DFT results

Within r²SCAN on r²SCAN+rVV10 geometries, a Cl atom (bonded to Ta; Cl-Ta 2.25 Å) of intact adsorbed TaCl5 on a-SiO₂ with CH₃ bonded to surface Si at 4.1 groups/nm² (adsorbed at a surface density of 0.69 × 10¹⁴ per cm²) (remark: one small patch, and a learned potential made the glass) is found to have a Bader charge of Cl (ground state) of -0.46 e, a Bader charge of Cl (with the core hole, counting its charge) of 0.14 e and an adsorbate's gain of Bader electrons with the core hole (which overstates the charge transfer) of 0.10.
Within r2SCAN meta-GGA, titanium monoaluminide (TiAl) (space group P4/mmm) (L10 structure) is found to have a Bader charge of Al (on the site beside 4 Al and 8 Ti) of -0.74 e and a Bader charge of Ti (on the site beside 4 Ti and 8 Al) of 0.74 e.
Within HSE06 on r²SCAN geometries, a Ga atom (neighbours O at 1.85, 1.94, 2.05 and 2.10 Å; H at 1.59 Å; nearest metal Zn at 3.14 Å; 1.59 Å from the defect) at interstitial H (charge -1; as H on metal; nearest metals Ga at 1.6 Å, Ga at 2.4 Å, Zn at 2.4 Å, Zn at 2.9 Å and In at 3.2 Å) in a-In–Ga–Zn–O with cation ratio In:Ga:Zn = 5:1:6 (remark: such values missed their lab check; a learned potential made the glass; usually not the lowest form at this charge) is found to have a quadrupole coupling C_Q of ⁷¹Ga of -31.9 MHz and a field-gradient asymmetry η of 0.11.
MoCl₅ over Ru(0001) partly covered by a (2×2) O adlayer of one-quarter monolayer in hcp threefold hollows (coverage 0.99 per nm², reacted: split into MoCl4 (on Ru) and Cl (on Ru), 1 Mo-Cl bond opened) was studied in rev-vdW-DF2 (remark: not checked against measurements; other products may be lower), where its reactive adsorption energy from the gas (negative if exothermic) equals -4.65 eV.
wurtzite Al₀.₆₇Sc₀.₃₃N with 16.7% Ga on the cation sublattice ((0001) film, εxx = εyy = +1%, single SQS cell (Al₂₄Sc₁₆Ga₈N₄₈)) was studied in r²SCAN+rVV10, where its mean Bader charge of Al equals 2.49 e, its mean Bader charge of Sc equals 1.89 e, its mean Bader charge of Ga equals 1.63 e and its mean Bader charge of N equals -2.15 e.
Within LDA on r²SCAN+rVV10 geometries, a free-standing (001) film of 6 cation layers cut from polar orthorhombic (Pca21) ZrO2 (polar axis c, with 2 × (F⁻ added on the positive face and O replaced by F on the negative face) per 27 Å² cell, faces named by its polarization as cut) (remark: not checked against measurements; the film left that phase as it relaxed, and what it became depends on the search) is found to have an excess energy per surface area (mean of both faces, relative to the crystal and free HF and H2O at 0 K) of -0.124 J/m², an energy relative to the bulk monoclinic (P21/c) phase and free HF and H2O at 0 K of 5.7 meV per cation and a vacuum level at the polarization's positive face minus that at its negative face of 0.00 eV.
Within r²SCAN-D4//PBE0-D3(BJ), the gas-phase reaction GeCl4(CO) → GeCl4 + CO (remark: not checked against measurements; a ligand is only loosely held) is found to have a bond dissociation enthalpy at 298 K of 0.8 kJ/mol.
Within RPBE//rev-vdW-DF2, Ti(N(CH3)2)4 adsorbed on Si-terminated C54-TiSi2(111) (remark: the same calculation in rev-vdW-DF2 missed its lab check) is found to have an adsorption energy (negative if bound) of 0.38 eV and a formation energy (against Ti(s), CH4(g), NH3(g) and H2(g)) of 8.10 eV.
Within transition-state theory on r²SCAN+rVV10, the reaction [C4H10O3P]* + Ru(tmm)(CO)3 → [C4H10O3P]Ru(tmm)(CO)2* + CO (Ru(tmm)(CO)3 = tricarbonyl(trimethylenemethane)ruthenium) at a full inhibitor layer of butylphosphonic acid (bound by BuPO3H2 → PC4H10O3* + ½ H2; 5.9 per nm²), less one molecule per cell, on bare Mo(110) (1.54 nm² cell, gas at 10 Pa) (remark: not checked against measurements; from a constrained structure, not a true saddle; the final products' energy is unknown; the reference layer relaxed to a lower form; with estimated vibrations) is found to have a log10 of the net rate per site in s⁻¹, ignoring competing reactions (150 °C) of -59.4, a log10 of the net rate per site in s⁻¹, ignoring competing reactions (250 °C) of -48.6 and a log10 of the net rate per site in s⁻¹, ignoring competing reactions (350 °C) of -41.2.
An In atom (bonded to 5 O at 2.04 to 2.20 Å) in low-density a-InGaZnO₄ (ρ = 5.24 g/cm³) (melt-quench model no. 7, without defects) was studied in LAK on r²SCAN geometries (remark: such values missed their lab check, which had only other elements; a learned potential made the glass; the sign means little, as η is near 1), where its quadrupole coupling C_Q of ¹¹⁵In equals -195 MHz.
A P self-interstitial in zinc-blende gallium monophosphide (space group F4̄3m) (minimum-energy configuration at every charge state) was studied in DD-r²SCAN (remark: not checked against measurements), where its relaxation volume (charge -1, Fermi level at the valence band top) equals 22.7 Å³, its relaxation volume (charge -1, Fermi level at the conduction band bottom) equals 25.5 Å³, its slope of the formation energy with tensile biaxial strain in the (001) plane (charge -1, Fermi level at the valence band top, minimum over orientations) equals -231 meV/%, its slope of the formation energy with tensile biaxial strain in the (001) plane (charge -1, Fermi level at the valence band top, maximum over orientations) equals -38 meV/%, its slope of the formation energy with tensile strain under uniaxial stress along [110] (charge -1, Fermi level at the valence band top, minimum over orientations) equals -113 meV/% and its slope of the formation energy with tensile strain under uniaxial stress along [110] (charge -1, Fermi level at the valence band top, maximum over orientations) equals -19 meV/%.
Within ωB97M-V/SMD//B3LYP-D4, the second intermediate in the aqueous cleavage of the Si-O bond of SiH3-OH by HF2⁻ (3 further explicit waters, etchant at 1 mol/L, associative path; at this point: adduct) is found to have a Si-O Wiberg bond order (bond to the leaving group) of 0.33, an intrinsic atomic orbital charge on the central Si of 1.06 e, an intrinsic atomic orbital charge on the leaving O of -0.75 e and a Si-F Wiberg bond order (new bond) of 0.47.